Rh10SnGe5 (Pm) by hybrid DFT (HSE06) => average DOS within approximately ±0.4 eV of the Fermi level 0.374 states/eV per atom
tetragonal ordered Ba$_{2}$Zn$_{0.5}$Cd$_{0.5}$ (P4/nmm) by DFT (r2SCAN) => average DOS within approximately ±0.4 eV of the Fermi level 0.907 states/eV per atom
monoclinic NbPt$_{2}$S$_{8}$Zr (C2/m) by OFR2 => average DOS within approximately ±0.4 eV of the Fermi level 0.252 states/eV per atom
monoclinic CoNi$_{3}$Pt$_{4}$Si$_{4}$ (Pm) by DFT (PBEsol) => average DOS within approximately ±0.4 eV of the Fermi level 0.300 states/eV per atom
W5Se8 (C2/m) by DFT (LDA) => average DOS within approximately ±0.4 eV of the Fermi level 0.548 states/eV per atom
HfVO4 (I41md), +0.5% uniaxial strain along [100] by DFT (PBEsol) => average DOS within approximately ±0.4 eV of the Fermi level 0.359 states/eV per atom, spin polarization near the Fermi level 93.86 %, highest spin magnetic moment among all atomic sites 0.992 μB, E(ε) − E(0) 0.289 meV/atom, uniaxial tensile stress (negative in compression) 1.996 GPa
orthorhombic Ag$_{2}$InSbSe$_{4}$ (F222) by DFT (PBEsol) => average DOS within approximately ±0.4 eV of the Fermi level 0.288 states/eV per atom
trigonal MoSe$_{8}$Sn$_{2}$W (P3m1), lattice parameters set to Sn$_{2}$WMoS$_{8}$ values by rev-vdW-DF2 => average DOS within approximately ±0.4 eV of the Fermi level 0.357 states/eV per atom
SrCoF4 (Cmcm) by DFT (PBEsol) => average DOS within approximately ±0.4 eV of the Fermi level 0.539 states/eV per atom, spin polarization near the Fermi level -99.58 %, highest spin magnetic moment among all atomic sites 2.516 μB
tetragonal In$_{3}$Pu (P4/mmm) by PBEsol+SOC (remark: not the ground state) => average DOS within approximately ±0.4 eV of the Fermi level 1.604 states/eV per atom, highest spin magnetic moment among all atomic sites 4.791 μB, largest orbital moment magnitude on any atom 2.727 μB
hexagonal AlC$_{2}$Cr$_{2}$Ti (P6$_{3}$/mmc), -1% axial strain in the [0001] direction by DFT (PBEsol) => average DOS within approximately ±0.4 eV of the Fermi level 0.671 states/eV per atom, spin polarization near the Fermi level 16.52 %, highest spin magnetic moment among all atomic sites 0.674 μB, E(ε) − E(0) 0.907 meV/atom, uniaxial tensile stress (negative in compression) -3.003 GPa
HfTiNi2Cu2In2 (I-4) by DFT (PBEsol) => average DOS within approximately ±0.4 eV of the Fermi level 0.569 states/eV per atom
orthorhombic EuZn (Pnma) by HSE12s => average DOS within approximately ±0.4 eV of the Fermi level 0.742 states/eV per atom, spin polarization near the Fermi level 24.75 %, highest spin magnetic moment among all atomic sites 7.106 μB
monoclinic Ge$_{7}$Si$_{2}$Sn$_{3}$ (Cm) by TPSS => average DOS within approximately ±0.4 eV of the Fermi level 0.118 states/eV per atom
In8O8Te3S (P4/mmm), on the lattice of Bi8O8Te3S by hybrid DFT (HSE06) => average DOS within approximately ±0.4 eV of the Fermi level 0.167 states/eV per atom
orthorhombic Ca$_{2}$GeNb$_{2}$Sn (Cmcm), -0.5% axial strain in the [010] direction by DFT (PBEsol) => average DOS within approximately ±0.4 eV of the Fermi level 0.631 states/eV per atom, E(ε) − E(0) 0.148 meV/atom, uniaxial tensile stress (negative in compression) -0.437 GPa
triclinic GaGeIn$_{2}$Zn$_{2}$ (P$\bar{1}$), P$\bar{1}$ ordering, 67% unlike pairs by DFT (r2SCAN) => average DOS within approximately ±0.4 eV of the Fermi level 0.336 states/eV per atom, relative energy vs. P1 ordering 5.248 meV/atom
HfTi2PdNi3P4 (Pm), at 4 GPa by optB88-vdW => average DOS within approximately ±0.4 eV of the Fermi level 0.376 states/eV per atom
monoclinic In$_{2}$S$_{2}$ScSi (C2/c), under 1 GPa pressure by WC => average DOS within approximately ±0.4 eV of the Fermi level 0.271 states/eV per atom
ZrTiAs2Se2 (C2/m) by LDA (VWN) => average DOS within approximately ±0.4 eV of the Fermi level 0.230 states/eV per atom
monoclinic Co$_{2}$Fe$_{5}$Ni$_{5}$ (C2/m) by DFT (PBEsol) => average DOS within approximately ±0.4 eV of the Fermi level 0.980 states/eV per atom, spin polarization near the Fermi level -43.51 %, Hill-averaged shear modulus G$_{H}$ 93.63 GPa, Young's modulus (Voigt–Reuss–Hill average) 245.6 GPa, highest spin magnetic moment among all atomic sites 2.664 μB, Voigt-Reuss-Hill Poisson ratio ν$_{VRH}$ 0.312
orthorhombic Ni$_{2}$Rh$_{4}$TaW (Amm2) by GAM => average DOS within approximately ±0.4 eV of the Fermi level 0.668 states/eV per atom
Ta2Ru3CrN6 (C2/m) by BEEF-vdW => average DOS within approximately ±0.4 eV of the Fermi level 0.778 states/eV per atom
hexagonal N$_{2}$Sc$_{3}$Y (P6$_{3}$/mmc), -1.2% biaxial strain parallel to (0001) by DFT (r2SCAN) => average DOS within approximately ±0.4 eV of the Fermi level 0.698 states/eV per atom, E(ε) − E(0) 4.254 meV/atom, average in-plane normal stress (+ tensile, − compressive) -3.440 GPa
trigonal Hg$_{8}$Mn$_{3}$Nb (P3m1), under 10 GPa pressure by SOGGA => average DOS within approximately ±0.4 eV of the Fermi level 0.546 states/eV per atom, spin polarization near the Fermi level -22.93 %, highest spin magnetic moment among all atomic sites 4.007 μB
hexagonal AlGaNp (P6/mmm), +3.6% equibiaxial strain in (0001), other strain components zero by TM (remark: doubtful) => average DOS within approximately ±0.4 eV of the Fermi level 1.463 states/eV per atom, spin polarization near the Fermi level -0.63 %, highest spin magnetic moment among all atomic sites 3.185 μB
hexagonal AuIn$_{4}$La$_{12}$Pd (P$\bar{6}$2m) by BLYP => average DOS within approximately ±0.4 eV of the Fermi level 1.297 states/eV per atom
cubic Co$_{8}$Ga$_{4}$NbTa$_{3}$ (Pm$\bar{3}$m), ISPIN = 1 by DFT (r2SCAN) => average DOS within approximately ±0.4 eV of the Fermi level 1.032 states/eV per atom
orthorhombic RuSiTi (Pnma), -4.5% biaxial strain parallel to (001) by r2SCAN+SOC => average DOS within approximately ±0.4 eV of the Fermi level 0.438 states/eV per atom
cubic Cu$_{6}$LuN$_{8}$ (Fm$\bar{3}$m), lattice parameters set to LuCu$_{6}$O$_{8}$ values by DFT (r2SCAN) => average DOS within approximately ±0.4 eV of the Fermi level 0.342 states/eV per atom, spin polarization near the Fermi level -22.69 %, Hill-averaged shear modulus G$_{H}$ 35.22 GPa, Young's modulus (Voigt–Reuss–Hill average) 97.19 GPa, elastic modulus C$_{11}$ 177.8 GPa, elastic modulus C$_{12}$ 113.2 GPa
trigonal ordered Hf$_{0.5}$Ti$_{1.5}$Ge (P$\bar{3}$m1) by MS-B86bl (remark: doubtful: the average over energy may be far from the value at the Fermi level itself, and can even change the other way) => average DOS within approximately ±0.4 eV of the Fermi level 0.689 states/eV per atom
tetragonal AlMn$_{2}$Pd$_{3}$ (P4mm), ferromagnetic (110) planes stacked antiferromagnetically by DFT (r2SCAN) => average DOS within approximately ±0.4 eV of the Fermi level 0.477 states/eV per atom, highest spin magnetic moment among all atomic sites 4.130 μB